A 2D sheet of Sb2Se2Te (in-plane ε_xx = ε_yy = +2.25%) was studied in revPBE+SOC (remark: doubtful), where its VBM depth below vacuum equals 5.41 eV.
Within hybrid DFT (HSE06), a 2D sheet of PbSSeSn (remark: doubtful) is found to have a VBM depth below vacuum of 3.78 eV.
Within DFT (PBE), a 2D sheet of hafnium zirconium sulfide (Hf2ZrS6) (in-plane ε_xx = ε_yy = +0.75%) is found to have a VBM depth below vacuum of 6.41 eV.
Within DFT (PBE), a 2D sheet of MoTe2 (molybdenum ditelluride) is found to have a VBM depth below vacuum of 4.83 eV.
A 2D sheet of Bi3SbTe6 (in-plane ε_xx = ε_yy = -1.5%) was studied in DFT (PBEsol), where its VBM depth below vacuum equals 5.10 eV.
Within HSE06@PBE, a 2D sheet of Mo2SSe3 (uniaxial Δa/a_0 = +1.5%, with a the shortest lattice vector) (remark: doubtful) is found to have a VBM depth below vacuum of 5.41 eV.
Within HSE06@PBE, a sheet of WMoS4 (+6% uniaxial strain in its plane, at right angles to a shortest lattice vector, other dimensions held) is found to have a VBM depth below vacuum of 5.90 eV.
Within DFT (r2SCAN), a 2D sheet of GeSb2SeTe3 (in-plane ε_xx = ε_yy = +1.2%) (remark: doubtful) is found to have a VBM depth below vacuum of 5.20 eV.
A 2D sheet of Bi3S3SbTe3 (in-plane ε_xx = ε_yy = -2%) was studied in PBE+D3 (remark: doubtful), where its VBM depth below vacuum equals 5.31 eV.
A sheet of BiSb3Se2Te4 was studied in HSE06@PBE, where its VBM depth below vacuum equals 5.33 eV.
Within DFT (PBEsol), a 2D sheet of C5Si3 (in-plane ε_xx = ε_yy = -0.8%) (remark: doubtful) is found to have a VBM depth below vacuum of 4.77 eV.
A 2D sheet of Bi2STe2 was studied in HSE06@PBE (remark: doubtful), where its VBM depth below vacuum equals 5.72 eV.